{"formula": "initially bare TiN(100), then modified (N replaced by O: 8.4 per nm²)", "case": "recoil ejection of O from the surface, PKA: O with 5 O–Ti bonds to the surface, depth from topmost atom: 0.18 Å, E_PKA = 9.712 eV, direction: outward normal, cell: 0.71 nm², temperature: 0 K, one trajectory", "xc": "r2SCAN molecular dynamics", "backward pull on the O atom 5.03 fs into the trajectory [eV/Å]": 1.63, "backward pull on the O atom 10.28 fs into the trajectory [eV/Å]": 3.12, "backward pull on the O atom 15.07 fs into the trajectory [eV/Å]": 3.78, "backward pull on the O atom 21.73 fs into the trajectory [eV/Å]": 3.78, "backward pull on the O atom 29.98 fs into the trajectory [eV/Å]": 2.16, "backward pull on the O atom 38.29 fs into the trajectory [eV/Å]": 1.24}